First-principles data

crystal & space group & system & theory & remark & result \\
\hline
Ba$_2$CoNi$_4$Ge$_4$ & C2/m, No. 12 & - & DFT (r2SCAN) & not an altermagnet & spin polarisation of a current along its best direction 0.00 %; largest altermagnetic splitting 0.00 eV; mean altermagnetic splitting 0.000 eV \\
YScFe$_2$CoIr & Cm, No. 8 & compare: mixture & DFT-LDA & - & volume in LDA 14.32 Å³ per atom; formation energy in LDA -0.389 eV per atom; largest moment on an atom in LDA 1.59 μB \\
OsNbO$_4$ & Pca2$_1$, No. 29 & - & DFT (r2SCAN) & - & net magnetic moment 0.0 μB/atom \\
Nd$_3$Lu$_3$CrSbTe & P$\bar{6}$, No. 174 & - & DFT (PBEsol) & - & bulk modulus 60 GPa \\